Relaxed structures from a DFT study of these cases:
- Cu on In's site with added H near the interface of amorphous HfO2 on amorphous In2O3
- Cu on In's site near the interface of amorphous HfO2 on amorphous In2O3

They can include metastable forms and reference structures, such as a clean host or a free molecule. Learned potentials proposed many of the starting structures, and made any amorphous part.

A periodic cell (CuHf40In51O158, charge +3, net moment 1 μB), relaxed in HSE06:
250
Lattice="11 0 0 0 11 0 0 0 26.2338" pbc="T T T"
O 10.865 9.487 0.018
Hf 5.296 5.494 0.116
O 10.914 4.469 0.287
O 9.493 7.226 0.345
Hf 7.732 8.213 0.289
O 5.766 9.508 0.293
O 1.046 0.841 0.549
In 9.759 0.207 0.624
O 3.697 6.526 0.597
O 7.671 0.875 0.714
In 1.611 5.649 0.722
O 2.658 3.669 0.977
O 2.67 9.673 1.158
In 5.703 0.392 1.405
In 0.672 2.849 1.372
In 4.262 8.376 1.36
O 3.751 1.289 1.59
O 8.669 9.493 1.714
O 9.865 1.902 1.917
In 7.933 2.835 1.941
In 10.643 8.431 1.946
O 5.523 4.782 1.957
O 6.652 7.584 1.953
O 1.248 7.138 2.231
In 2.094 0.184 2.468
O 6.072 2.13 2.585
In 4.195 3.157 2.596
O 0.789 4.599 2.775
O 8.242 4.674 3.079
O 0.238 10.17 3.155
O 1.25 1.914 3.319
In 6.544 6.007 3.312
O 5.646 10.291 3.329
O 4.193 7.69 3.363
In 7.431 9.114 3.395
In 10.142 5.469 3.593
O 9.693 7.522 3.662
In 2.436 6.552 3.783
In 10.219 1.407 3.989
O 8.209 1.973 4.012
O 3.38 4.589 4.032
In 1.508 3.624 4.539
In 6.354 0.999 4.568
O 4.301 2.102 4.571
O 2.696 10.637 4.57
O 6.969 7.537 4.759
O 10.335 3.448 4.924
In 4.268 9.191 4.86
O 7.94 10.407 4.968
In 0.834 9.673 5.108
In 8.123 3.729 5.172
O 6.282 5.018 5.185
O 2.297 8.1 5.306
O 1.117 5.657 5.377
O 9.127 5.581 5.648
In 8.944 7.62 5.649
In 4.682 3.805 5.702
O 10.636 0.462 5.795
In 3.213 1.029 6.108
O 6.678 2.536 6.136
O 5.143 10.945 6.257
O 1.781 2.645 6.374
O 10.495 8.842 6.503
In 5.956 6.553 6.647
O 4.746 8.223 6.71
In 10.694 4.776 6.791
In 8.932 10.42 6.788
O 4.064 5.409 6.949
In 2.446 6.731 6.895
O 7.824 8.453 7.246
O 4.186 2.544 7.419
In 0.324 1.594 7.535
O 1.93 0.02 7.638
O 9.849 3.092 7.748
In 6.024 1.628 7.857
In 5.742 9.631 7.939
O 1.392 5.134 8.058
O 7.478 0.106 8.255
O 6.823 5.851 8.418
O 9.655 5.855 8.449
O 10.16 0.009 8.526
In 2.898 3.8 8.452
O 1.732 7.771 8.499
In 0.574 9.444 8.568
In 8.205 7.417 9.028
O 4.796 0.255 9.132
O 1.54 2.295 9.309
In 9.239 4.016 9.508
In 0.481 6.406 9.525
In 2.754 0.55 9.607
O 6.515 2.601 9.614
O 6.373 8.652 9.595
O 10.112 8.233 9.674
In 6.103 4.624 9.922
In 8.681 0.366 10.028
O 4.083 4.434 9.988
O 1.618 10.019 10.41
O 9.631 2.135 10.627
O 10.821 4.764 10.646
O 4.065 7.318 10.917
Cu 5.917 7.47 10.889
In 5.447 1.287 10.952
In 0.624 2.874 11.149
O 7.933 4.368 11.145
O 7.77 7.393 11.154
O 3.495 1.479 11.357
O 1.034 7.101 11.484
In 2.559 8.568 11.509
O 7.296 0.941 11.732
O 5.855 5.883 11.737
In 10.066 8.241 11.744
O 5.043 10.13 11.818
O 9.229 10.203 11.759
In 3.793 5.345 11.907
O 2.045 4.238 12.012
In 8.457 2.7 12.402
O 5.805 9.439 12.609
In 7.821 5.9 12.658
O 0.968 1.535 12.77
In 0.382 5.432 12.804
O 4.664 3.616 13.014
O 10.276 3.649 13.032
In 2.969 2.44 13.193
O 9.656 6.766 13.159
In 10.647 10.959 13.198
In 7.617 10.45 13.268
O 0.215 9.027 13.358
O 3.146 8.974 13.437
O 9.226 1.33 13.906
O 7.157 3.017 14.038
O 3.877 6.009 14.071
O 1.602 3.73 14.443
O 3.673 0.944 14.539
O 6.956 5.562 14.462
O 8.774 9.227 14.636
Hf 0.078 2.538 14.663
O 0.792 6.309 14.711
In 2.266 10.365 14.725
Hf 5.507 4.094 14.757
Hf 4.243 7.936 14.786
O 6.132 8.023 15.05
O 6.926 0.238 15.085
O 0.55 0.469 15.148
Hf 10.518 7.946 15.105
Hf 2.429 5.35 15.517
Hf 7.954 2.071 15.66
O 9.581 3.467 15.671
O 1.259 8.786 15.728
O 3.657 3.738 15.891
O 9.185 6.397 16.145
O 3.854 9.651 16.079
Hf 4.909 0.56 16.179
O 5.926 2.505 16.222
Hf 7.136 6.724 16.23
O 3.331 7.062 16.37
Hf 8.148 9.964 16.488
O 9.21 0.707 16.587
O 5.722 5.28 16.582
O 0.85 2.404 16.663
O 9.94 8.977 16.927
Hf 9.338 4.671 17.283
Hf 0.127 0.725 17.443
O 1.808 4.953 17.377
O 7.26 8.355 17.417
Hf 2.313 8.479 17.428
O 6.321 10.786 17.433
O 7.991 3.149 17.508
O 3.583 1.036 17.565
Hf 2.592 3.015 17.636
Hf 6.231 3.972 17.982
O 1.367 10.234 18.042
O 0.776 7.366 18.126
O 7.628 5.585 18.19
O 4.427 3.308 18.53
O 10.607 4.405 18.743
O 8.533 10.112 18.791
O 10.065 1.47 19.025
O 1.502 1.581 18.959
Hf 10.177 8.552 18.969
Hf 6.54 9.61 19.051
O 3.229 8.962 19.227
Hf 1.257 5.721 19.344
Hf 2.919 0.066 19.425
O 5.821 7.814 19.522
O 2.141 3.794 19.602
O 3.18 6.189 19.624
O 8.988 7.241 19.819
O 4.98 10.714 19.844
O 6.113 4.451 20.047
Hf 0.22 2.861 20.108
Hf 7.122 6.368 20.234
Hf 8.926 0.485 20.41
O 10.527 9.917 20.377
Hf 4.098 3.59 20.49
O 7.209 1.733 20.585
O 0.427 7.449 20.599
Hf 4.03 7.574 20.618
O 3.652 1.622 20.793
O 7.181 10.172 21.006
O 0.311 4.88 21.127
O 1.974 10.63 21.236
O 9.582 2.394 21.308
O 8.44 5.09 21.264
Hf 5.633 0.707 21.503
O 5.477 6.563 21.636
Hf 7.461 3.426 21.803
Hf 9.865 6.51 21.847
Hf 0.856 9.042 21.836
O 3.198 4.641 21.927
O 1.085 2.398 21.952
O 7.809 7.516 22
O 5.381 2.812 22.096
O 2.74 7.93 22.136
O 9.255 0.071 22.37
O 9.989 8.474 22.685
O 4.263 10.859 22.709
Hf 2.489 1.017 22.792
Hf 8.006 9.501 22.882
Hf 1.302 4.396 22.963
O 6.496 4.701 23.236
O 0.512 6.374 23.218
Hf 10.224 1.689 23.25
O 6.758 0.24 23.487
O 8.213 2.698 23.473
Hf 4.434 4.333 23.541
Hf 6.601 6.706 23.486
O 6.152 8.741 23.66
O 0.812 0.479 23.751
O 2.985 2.767 23.781
O 10.734 3.576 23.909
O 9.036 6.243 23.933
O 1.14 8.92 23.91
Hf 2.612 7.244 24.134
O 4.662 6.302 24.21
O 2.516 5.182 24.384
Hf 5.016 10.257 24.525
Hf 10.421 7.815 24.742
O 3.127 0.392 24.834
O 8.555 8.995 24.813
O 9.35 1.06 25.003
O 3.504 8.872 24.995
Hf 7.408 1.699 25.06
In 9.362 4.586 25.189
O 5.459 1.079 25.55
O 4.909 3.784 25.453
O 6.818 6.597 25.627
O 1.198 7.208 25.641
Hf 1.744 10.111 25.567
In 3.484 2.198 25.854
O 7.85 3.497 26.119

A periodic cell (CuHf40In51O158, charge +2), relaxed in HSE06:
250
Lattice="11 0 0 0 11 0 0 0 26.2338" pbc="T T T"
O 10.899 9.508 0.056
Hf 5.38 5.552 0.205
O 9.513 7.223 0.33
Hf 7.725 8.213 0.276
O 5.826 9.513 0.265
O 10.975 4.548 0.404
In 9.838 0.245 0.609
O 1.094 0.849 0.566
O 3.766 6.569 0.629
O 7.75 0.869 0.724
In 1.697 5.741 0.774
O 2.719 3.711 0.981
O 2.802 9.705 1.155
In 5.758 0.395 1.393
In 0.782 2.893 1.377
In 4.357 8.374 1.513
O 3.805 1.318 1.598
O 6.518 7.439 1.845
O 8.649 9.391 1.757
O 9.934 1.965 1.876
In 7.979 2.841 1.997
O 5.554 4.718 1.999
In 10.645 8.405 1.983
O 1.39 7.311 2.216
In 2.155 0.178 2.477
O 6.137 2.09 2.627
In 4.235 3.127 2.661
O 1.008 4.795 2.876
O 8.302 4.689 2.981
O 0.219 10.222 3.137
O 5.645 10.227 3.212
O 1.369 1.975 3.274
In 6.604 5.885 3.368
In 7.376 9.058 3.369
O 4.172 7.61 3.482
In 10.154 5.352 3.628
O 9.859 7.44 3.749
In 2.36 6.495 3.847
In 10.323 1.418 3.893
O 8.29 1.938 4.08
O 3.5 4.51 4.145
O 2.677 10.573 4.52
In 6.37 0.92 4.557
O 4.376 1.985 4.619
In 1.592 3.62 4.625
O 10.436 3.449 4.749
O 7.038 7.472 4.657
In 4.189 9.062 4.971
O 7.858 10.32 4.984
In 0.815 9.64 5.096
O 6.428 4.889 5.301
O 2.24 8.072 5.408
In 8.311 3.517 5.487
O 1.267 5.596 5.546
O 10.705 0.491 5.701
O 9.168 5.491 5.719
In 8.92 7.544 5.674
In 4.803 3.66 5.789
In 3.255 0.889 6.108
O 6.716 2.301 6.215
O 5.096 10.638 6.158
O 1.877 2.566 6.405
O 10.335 8.9 6.476
In 8.988 10.604 6.656
In 6.051 6.362 6.8
O 4.654 7.938 6.835
In 10.777 4.928 6.965
In 2.623 6.694 7.035
O 4.185 5.198 7.12
O 7.506 8.024 7.271
O 9.746 3.086 7.421
In 0.394 1.572 7.503
O 4.245 2.312 7.479
O 1.923 10.898 7.539
In 5.823 9.393 7.881
In 6.039 1.423 8.012
O 1.577 4.994 8.128
O 7.492 10.879 8.174
O 10.109 6.401 8.3
O 10.19 0.076 8.378
In 2.984 3.595 8.503
In 0.375 9.233 8.527
O 6.935 5.691 8.596
O 1.665 7.653 8.581
In 8.368 7.205 9.011
O 4.76 10.925 9.024
O 6.921 2.765 9.23
O 1.566 2.15 9.376
In 8.869 3.338 9.355
In 2.678 0.321 9.511
In 0.733 6.027 9.724
O 9.586 8.824 9.72
O 6.49 9.008 9.931
O 10.474 4.333 10.028
In 6.062 4.489 10.045
In 8.755 10.804 9.995
O 4.083 4.084 10.168
O 1.319 9.97 10.315
O 4.314 7.943 10.426
O 9.395 1.716 10.688
Cu 6.042 7.533 10.893
O 7.847 7.122 11.124
O 3.292 7.28 11.116
In 5.276 10.412 11.094
In 0.427 2.901 11.159
O 7.753 4.116 11.317
O 3.582 0.556 11.388
O 0.408 7.135 11.442
O 1.667 4.787 11.503
O 5.685 5.934 11.654
In 9.619 8.182 11.815
In 1.798 8.697 11.824
O 6.765 0.643 11.922
In 3.657 5.258 11.951
O 8.885 10.118 12.056
In 8.036 2.297 12.297
In 7.746 5.64 12.717
O 1.176 1.745 12.761
In 3.274 1.95 12.835
O 5.539 9.106 12.797
O 10.235 3.703 12.859
In 0.243 5.52 12.987
O 4.415 3.605 13.077
O 0.129 9.007 13.287
O 9.445 6.745 13.368
O 2.959 9.117 13.437
In 7.171 10.125 13.441
In 10.204 10.79 13.617
O 9.232 1.552 13.916
O 7.049 3.077 14.034
O 3.909 6.115 14.017
O 1.475 4.136 14.289
Hf 0.158 2.689 14.492
O 6.799 5.638 14.51
Hf 4.38 8.114 14.518
O 3.753 0.972 14.576
O 8.836 9.396 14.712
Hf 5.4 4.126 14.796
O 0.789 6.527 14.78
In 2.243 10.495 14.788
O 0.51 0.587 15.092
O 6.944 0.307 15.17
Hf 10.459 7.982 15.204
O 6.226 8.21 15.181
Hf 2.454 5.517 15.496
Hf 7.993 2.176 15.616
O 9.637 3.577 15.624
O 1.158 8.963 15.756
O 3.589 3.836 15.879
O 3.892 9.748 16.015
Hf 4.947 0.616 16.23
O 9.142 6.474 16.19
O 3.359 7.262 16.195
O 5.923 2.587 16.258
Hf 7.084 6.789 16.302
O 0.95 2.504 16.547
O 9.233 0.786 16.583
O 5.677 5.321 16.646
Hf 8.136 10.062 16.603
O 9.905 9.015 16.995
Hf 9.363 4.729 17.265
Hf 2.35 8.588 17.345
Hf 0.169 0.881 17.415
O 1.853 5.096 17.379
O 8.031 3.216 17.473
O 7.297 8.402 17.518
O 6.318 10.835 17.516
O 3.621 1.126 17.598
Hf 2.603 3.146 17.629
Hf 6.257 4.013 18.004
O 1.418 10.384 17.979
O 0.817 7.479 18.12
O 7.634 5.627 18.218
O 4.433 3.403 18.539
O 10.645 4.48 18.721
O 8.541 10.211 18.818
O 1.514 1.708 18.929
O 10.089 1.564 19.02
Hf 10.203 8.614 19.002
Hf 6.554 9.658 19.123
O 3.233 9.043 19.173
Hf 1.28 5.825 19.34
Hf 2.933 0.149 19.411
O 5.829 7.86 19.531
O 2.158 3.9 19.613
O 3.197 6.273 19.64
O 9.008 7.302 19.844
O 4.977 10.737 19.91
Hf 0.244 2.959 20.117
O 6.135 4.495 20.076
Hf 7.139 6.417 20.25
Hf 8.96 0.566 20.421
O 10.557 10.001 20.385
Hf 4.114 3.658 20.508
O 7.23 1.791 20.592
O 0.449 7.53 20.599
Hf 4.037 7.676 20.603
O 3.671 1.695 20.791
O 7.211 10.232 21.04
O 0.314 4.956 21.131
O 1.997 10.708 21.228
O 9.612 2.467 21.315
O 8.462 5.146 21.272
Hf 5.658 0.768 21.54
O 5.475 6.639 21.625
Hf 7.475 3.487 21.82
Hf 9.893 6.566 21.864
Hf 0.881 9.124 21.855
O 1.116 2.486 21.961
O 3.221 4.699 21.952
O 7.83 7.565 22.019
O 5.401 2.858 22.118
O 2.756 8.029 22.125
O 9.283 0.14 22.379
O 10.013 8.536 22.693
O 4.283 10.931 22.735
Hf 2.515 1.082 22.807
Hf 8.041 9.561 22.902
Hf 1.327 4.464 22.977
O 6.505 4.767 23.217
O 0.6 6.456 23.194
Hf 10.255 1.768 23.256
O 6.788 0.294 23.504
O 8.232 2.74 23.477
Hf 6.57 6.773 23.468
Hf 4.453 4.392 23.58
O 0.833 0.543 23.726
O 6.174 8.807 23.651
O 3.033 2.813 23.808
O 9.153 6.279 23.939
O 1.156 8.988 23.925
O 10.773 3.646 23.963
Hf 2.628 7.29 24.114
O 4.657 6.378 24.192
O 2.538 5.225 24.407
Hf 5.042 10.296 24.549
Hf 10.454 7.867 24.755
O 8.576 9.031 24.833
O 3.148 0.441 24.867
O 9.401 1.108 25
O 3.527 8.922 24.951
Hf 7.466 1.749 25.084
In 9.429 4.683 25.288
O 4.966 3.87 25.485
O 5.509 1.131 25.572
O 6.878 6.593 25.563
O 1.238 7.259 25.643
Hf 1.812 10.117 25.609
In 3.56 2.249 25.874
O 7.918 3.523 26.145

A periodic cell (CuHf40In51O158, charge +1, net moment 1 μB), relaxed in HSE06:
250
Lattice="11 0 0 0 11 0 0 0 26.2338" pbc="T T T"
O 10.889 9.505 0.056
Hf 7.71 8.178 0.248
Hf 5.447 5.577 0.278
O 9.511 7.196 0.307
O 5.83 9.498 0.259
O 10.999 4.545 0.387
In 9.858 0.257 0.607
O 1.081 0.846 0.573
O 3.787 6.55 0.608
O 7.764 0.851 0.725
In 1.731 5.726 0.716
O 2.721 3.697 0.991
O 2.796 9.693 1.147
In 5.76 0.378 1.387
In 0.779 2.905 1.401
In 4.347 8.361 1.512
O 3.803 1.3 1.596
O 6.443 7.276 1.705
O 8.624 9.319 1.748
O 9.926 1.971 1.889
In 7.968 2.847 2.017
O 5.56 4.661 2.037
In 10.656 8.363 1.964
O 1.413 7.272 2.185
In 2.141 0.165 2.471
O 6.136 2.052 2.635
In 4.22 3.103 2.669
O 8.311 4.718 2.939
O 0.996 4.758 2.878
O 0.212 10.184 3.105
O 5.632 10.187 3.183
O 1.364 1.958 3.281
In 6.603 5.878 3.376
In 7.408 9.112 3.381
O 4.183 7.593 3.478
In 10.156 5.332 3.648
In 2.358 6.47 3.836
O 9.924 7.425 3.769
In 10.31 1.437 3.907
O 8.278 1.975 4.101
O 3.487 4.513 4.146
O 2.662 10.554 4.507
In 6.34 0.932 4.568
O 4.342 1.996 4.608
In 1.587 3.609 4.635
O 7.087 7.498 4.587
O 10.434 3.441 4.772
In 4.187 9.053 4.967
O 7.859 10.382 4.952
In 0.8 9.607 5.067
O 6.412 4.929 5.311
O 2.243 8.05 5.388
O 1.244 5.584 5.547
In 8.306 3.504 5.553
O 10.718 0.472 5.678
O 9.161 5.466 5.728
In 8.928 7.514 5.68
In 4.794 3.671 5.786
In 3.228 0.88 6.098
O 5.081 10.652 6.118
O 6.657 2.34 6.204
O 1.842 2.548 6.407
O 10.326 8.889 6.453
In 8.999 10.603 6.629
In 6.023 6.361 6.843
O 4.666 7.964 6.839
In 10.771 4.883 6.987
In 2.592 6.688 7.031
O 4.161 5.208 7.114
O 7.514 8 7.26
O 9.707 3.049 7.42
In 0.381 1.544 7.52
O 4.212 2.315 7.456
O 1.909 10.886 7.532
In 5.848 9.403 7.9
In 6 1.433 8.01
O 7.463 10.915 8.047
O 1.578 4.989 8.134
O 10.103 6.359 8.302
O 10.154 0.06 8.367
In 2.988 3.596 8.52
In 0.358 9.247 8.534
O 6.91 5.697 8.606
O 1.63 7.65 8.561
In 8.372 7.173 9.027
O 4.747 10.919 9.008
O 6.89 2.78 9.205
O 1.589 2.133 9.38
In 8.873 3.224 9.408
In 2.681 0.293 9.503
In 0.718 6.028 9.727
O 9.603 8.797 9.708
O 6.67 9.164 9.929
O 10.52 4.239 9.965
In 8.586 10.662 9.96
In 6.086 4.495 10.081
O 4.093 4.066 10.174
O 1.302 9.975 10.31
O 4.325 8.123 10.466
O 9.222 1.563 10.679
Cu 6.122 7.565 10.939
O 8.003 7.019 11.123
O 3.293 7.349 11.113
In 5.204 10.268 11.11
In 0.538 2.956 11.182
O 7.799 4.042 11.324
O 3.553 0.478 11.399
O 0.404 7.131 11.449
O 1.704 4.833 11.502
O 5.738 5.854 11.687
In 9.618 8.168 11.834
In 1.806 8.702 11.811
In 3.708 5.317 11.93
O 6.572 0.602 12.057
O 8.801 10.076 12.083
In 7.913 2.193 12.278
In 7.784 5.597 12.714
O 1.247 1.782 12.763
In 3.361 1.923 12.803
O 10.301 3.725 12.839
O 5.537 9.003 12.858
In 0.273 5.554 13.012
O 4.403 3.621 13.087
O 0.124 9.034 13.279
O 9.476 6.751 13.443
O 2.953 9.107 13.454
In 7.127 10.084 13.482
In 10.151 10.793 13.601
O 9.213 1.575 13.888
O 7.034 3.098 14.027
O 3.962 6.101 14.059
O 1.472 4.168 14.325
Hf 0.171 2.7 14.467
O 6.849 5.654 14.533
Hf 4.389 8.116 14.527
O 3.759 0.971 14.579
O 8.824 9.394 14.734
Hf 5.396 4.168 14.783
O 0.836 6.572 14.79
In 2.226 10.512 14.76
O 0.488 0.599 15.061
O 6.941 0.321 15.188
Hf 10.46 7.987 15.204
O 6.217 8.244 15.261
Hf 2.47 5.528 15.515
Hf 7.989 2.193 15.598
O 9.646 3.584 15.613
O 1.151 8.996 15.756
O 3.6 3.845 15.898
O 3.873 9.768 16.025
Hf 4.944 0.625 16.23
O 9.172 6.49 16.225
O 3.357 7.272 16.218
O 5.922 2.604 16.26
Hf 7.101 6.8 16.317
O 0.962 2.499 16.542
O 9.227 0.803 16.578
Hf 8.135 10.075 16.612
O 5.676 5.347 16.656
O 9.921 9.053 17
Hf 9.374 4.729 17.258
Hf 2.348 8.618 17.327
Hf 0.16 0.889 17.406
O 1.848 5.097 17.388
O 8.032 3.227 17.461
O 6.303 10.823 17.522
O 3.628 1.139 17.611
Hf 2.606 3.151 17.634
O 7.351 8.404 17.555
Hf 6.252 4.018 17.991
O 1.41 10.405 17.991
O 0.818 7.491 18.113
O 7.639 5.628 18.219
O 4.433 3.415 18.551
O 10.647 4.483 18.724
O 8.542 10.241 18.826
O 1.514 1.722 18.934
O 10.091 1.578 19.02
Hf 10.206 8.624 18.992
Hf 6.562 9.667 19.129
O 3.225 9.06 19.169
Hf 1.279 5.837 19.334
Hf 2.931 0.165 19.412
O 5.829 7.869 19.51
O 2.16 3.912 19.625
O 3.197 6.277 19.639
O 9.021 7.304 19.847
O 4.975 10.737 19.925
Hf 0.249 2.97 20.118
O 6.143 4.496 20.073
Hf 7.147 6.421 20.226
Hf 8.966 0.58 20.425
O 10.56 10.008 20.381
Hf 4.117 3.677 20.519
O 7.233 1.802 20.6
O 0.457 7.539 20.588
Hf 4.035 7.695 20.578
O 3.676 1.711 20.793
O 7.215 10.246 21.047
O 0.309 4.966 21.135
O 1.993 10.731 21.235
O 9.618 2.476 21.318
O 8.459 5.157 21.27
Hf 5.658 0.781 21.543
O 5.474 6.643 21.582
Hf 7.467 3.502 21.823
Hf 0.884 9.133 21.841
Hf 9.899 6.573 21.854
O 1.122 2.501 21.969
O 3.221 4.71 21.973
O 7.827 7.578 22.013
O 5.401 2.865 22.125
O 2.767 8.062 22.104
O 9.292 0.148 22.385
O 10.016 8.542 22.683
O 4.284 10.952 22.745
Hf 2.515 1.096 22.816
Hf 8.045 9.569 22.899
Hf 1.331 4.478 22.982
O 6.491 4.782 23.206
O 0.65 6.486 23.166
Hf 10.258 1.786 23.258
Hf 6.521 6.796 23.422
O 6.794 0.305 23.514
O 8.229 2.752 23.481
Hf 4.452 4.406 23.61
O 6.165 8.83 23.634
O 0.837 0.571 23.745
O 3.043 2.821 23.823
O 9.222 6.276 23.922
O 1.153 9.014 23.911
O 10.771 3.663 23.96
O 4.615 6.418 24.115
Hf 2.623 7.299 24.085
O 2.521 5.229 24.442
Hf 5.039 10.305 24.551
Hf 10.459 7.874 24.74
O 8.573 9.022 24.825
O 3.15 0.449 24.882
O 3.522 8.933 24.936
O 9.409 1.122 25.002
Hf 7.476 1.754 25.09
In 9.432 4.703 25.301
O 4.978 3.912 25.514
O 6.894 6.575 25.481
O 5.516 1.142 25.581
O 1.243 7.287 25.633
Hf 1.81 10.118 25.602
In 3.579 2.261 25.882
O 7.923 3.529 26.157

A periodic cell (CuHf40In51O158), relaxed in HSE06:
250
Lattice="11 0 0 0 11 0 0 0 26.2338" pbc="T T T"
O 10.913 9.517 0.056
O 9.552 7.17 0.25
Hf 7.735 8.202 0.21
O 5.913 9.503 0.21
O 0.092 4.577 0.382
Hf 5.564 5.565 0.361
In 9.913 0.296 0.588
O 1.109 0.83 0.603
In 1.854 5.748 0.575
O 3.915 6.556 0.636
O 7.804 0.889 0.724
O 2.772 3.702 1.017
O 2.876 9.649 1.188
In 5.796 0.358 1.371
In 0.82 2.942 1.457
O 3.829 1.286 1.614
In 4.473 8.367 1.613
O 6.517 7.237 1.715
O 8.676 9.276 1.726
O 9.954 1.995 1.92
In 7.979 2.852 2.043
In 10.694 8.301 1.96
O 5.629 4.61 2.111
O 1.45 7.178 2.145
In 2.166 0.13 2.495
O 6.165 1.981 2.673
In 4.251 3.069 2.71
O 8.341 4.732 2.925
O 1.002 4.68 2.951
O 5.601 10.015 3.049
O 0.257 10.109 3.091
O 1.385 1.914 3.304
In 7.445 9.06 3.345
In 6.619 5.847 3.475
O 4.225 7.486 3.532
In 10.174 5.277 3.699
In 2.362 6.401 3.83
O 10.042 7.387 3.831
In 10.316 1.447 3.936
O 8.282 2.019 4.145
O 3.524 4.46 4.194
O 2.67 10.48 4.521
In 6.343 0.897 4.588
O 7.197 7.48 4.582
O 4.365 1.954 4.651
In 1.629 3.55 4.68
O 7.883 10.411 4.835
O 10.489 3.383 4.886
In 4.197 8.959 5.019
In 0.802 9.528 5.054
O 6.421 4.85 5.407
O 2.243 7.982 5.405
O 1.29 5.523 5.596
O 10.715 0.42 5.67
In 8.297 3.45 5.663
O 9.187 5.377 5.721
In 8.979 7.41 5.749
In 4.788 3.585 5.873
In 3.215 0.797 6.125
O 5.068 10.636 6.065
O 6.663 2.254 6.308
O 1.865 2.439 6.405
O 10.333 8.856 6.475
In 9.008 10.541 6.562
O 4.696 7.814 6.81
In 10.771 4.761 7.005
In 6.042 6.125 7.108
In 2.583 6.607 7.055
O 4.169 5.094 7.231
O 7.538 7.631 7.325
In 0.354 1.512 7.533
O 9.595 2.966 7.469
O 1.844 10.817 7.547
O 4.229 2.234 7.597
O 7.404 10.542 7.84
In 5.981 1.128 7.925
In 5.879 9.063 8.049
O 10.177 6.443 8.141
O 1.571 4.872 8.158
O 10.107 0.035 8.381
O 7.278 4.929 8.598
O 1.704 7.591 8.646
In 0.295 9.127 8.59
In 3.064 3.581 8.696
O 4.635 10.678 8.927
In 8.424 6.914 9.106
O 1.52 2.132 9.355
In 8.517 3.27 9.395
O 5.908 7.147 9.377
In 2.615 0.26 9.484
O 7.057 1.519 9.68
In 0.627 5.95 9.692
O 9.46 8.785 9.7
O 10.23 4.316 9.897
In 8.588 10.811 9.901
O 6.668 9.444 10.108
O 4.233 4.402 10.195
O 1.335 9.891 10.342
In 6.102 5.232 10.377
O 9.407 1.743 10.818
In 5.478 0.047 10.898
Cu 5.864 8.058 10.954
In 0.253 2.945 11.07
O 3.651 0.949 11.156
O 8.047 6.681 11.169
O 7.5 3.992 11.328
O 1.562 4.7 11.276
O 0.228 7.177 11.31
In 9.441 8.197 11.81
O 5.121 6.673 11.886
In 1.655 8.678 11.948
In 3.469 5.166 12.019
O 8.692 10.157 12.099
In 7.886 2.168 12.3
O 5.463 9.142 12.325
O 6.45 0.744 12.524
O 1.109 1.94 12.726
O 2.504 6.919 12.756
In 3.219 1.986 12.853
O 10.168 4.101 12.912
In 8.345 5.276 12.903
O 4.472 3.574 12.987
In 0.499 5.784 12.986
O 0.052 9.1 13.28
O 3.073 9.395 13.33
O 9.584 6.918 13.5
In 6.985 9.993 13.581
In 10.102 10.863 13.649
Hf 4.323 7.797 13.732
O 9.302 1.718 13.897
O 7.167 3.212 14.037
O 1.6 4.255 14.152
O 4.206 5.789 14.201
O 6.931 5.704 14.355
Hf 0.188 2.85 14.471
O 3.785 1.067 14.595
Hf 5.425 4.209 14.733
O 6.061 8.288 14.71
O 8.771 9.467 14.766
In 2.305 10.569 14.822
O 0.545 0.711 15.048
O 0.684 6.463 15.083
Hf 10.438 8.016 15.218
O 6.961 0.386 15.253
Hf 2.527 5.606 15.494
Hf 8.025 2.296 15.634
O 9.661 3.728 15.623
O 1.124 9.081 15.707
O 3.328 7.494 15.79
O 3.614 3.859 15.893
Hf 6.979 6.979 16.018
O 9.012 6.623 16.17
Hf 4.967 0.757 16.295
O 5.978 2.727 16.27
O 3.763 10.086 16.373
O 0.995 2.667 16.485
O 9.302 0.927 16.567
O 5.738 5.47 16.558
Hf 8.182 10.213 16.653
O 9.883 9.067 17.015
Hf 9.35 4.91 17.247
O 7.068 8.609 17.245
Hf 2.43 8.698 17.195
Hf 0.222 1.022 17.371
O 2.037 5.27 17.417
O 8.071 3.357 17.476
O 6.374 0.105 17.626
Hf 2.656 3.265 17.635
O 3.705 1.375 17.711
Hf 6.286 4.174 17.968
O 1.395 10.478 17.965
O 0.866 7.582 18.107
O 7.641 5.744 18.249
O 4.448 3.687 18.543
O 10.697 4.618 18.665
O 8.545 10.248 18.822
O 1.515 1.825 18.893
O 10.104 1.656 19.002
Hf 10.296 8.715 18.992
O 3.228 9.103 19.106
Hf 6.534 9.772 19.095
Hf 2.937 0.231 19.349
Hf 1.33 5.953 19.324
O 5.884 7.943 19.447
O 2.166 4 19.639
O 3.249 6.339 19.704
O 9.069 7.404 19.815
O 4.946 10.745 19.959
Hf 0.254 3.081 20.087
O 6.196 4.564 20.096
Hf 7.192 6.505 20.203
Hf 8.974 0.654 20.402
O 10.582 10.12 20.388
Hf 4.133 3.794 20.518
Hf 4.077 7.824 20.538
O 7.239 1.875 20.599
O 0.502 7.649 20.596
O 3.728 1.808 20.735
O 7.214 10.32 21.023
O 0.317 5.064 21.13
O 2.041 10.832 21.185
O 9.626 2.567 21.295
O 8.494 5.244 21.268
Hf 5.657 0.866 21.527
O 5.517 6.752 21.536
Hf 7.477 3.59 21.802
Hf 9.933 6.662 21.841
Hf 0.917 9.259 21.841
O 1.145 2.616 21.939
O 3.233 4.779 22.014
O 7.869 7.656 22.011
O 5.407 2.942 22.139
O 2.81 8.188 22.068
O 9.271 0.242 22.363
O 10.054 8.635 22.679
O 4.297 0.059 22.756
Hf 2.514 1.179 22.795
Hf 8.063 9.643 22.881
Hf 1.34 4.552 22.983
Hf 10.254 1.882 23.229
O 6.5 4.858 23.192
O 0.712 6.575 23.158
Hf 6.508 6.872 23.381
O 6.813 0.367 23.527
O 8.219 2.81 23.47
O 0.811 0.634 23.61
Hf 4.477 4.449 23.634
O 6.181 8.903 23.598
O 3.056 2.868 23.85
O 9.3 6.34 23.901
O 1.201 9.101 23.895
O 10.776 3.745 23.958
O 4.596 6.485 24.007
Hf 2.662 7.37 24.017
O 2.514 5.292 24.5
Hf 5.06 10.36 24.536
Hf 10.506 7.945 24.712
O 8.604 9.066 24.809
O 3.122 0.463 24.899
O 3.581 8.963 24.911
O 9.438 1.196 24.996
Hf 7.505 1.815 25.087
In 9.478 4.819 25.36
O 6.897 6.613 25.448
O 5.01 3.961 25.534
O 5.531 1.183 25.596
O 1.333 7.424 25.625
Hf 1.881 10.057 25.674
In 3.595 2.269 25.897
O 7.949 3.601 26.177
